First-principles data

Calculations on Na₂CaO₂ (No. 164) with r²SCAN yield a bulk modulus B_0 of 72 GPa.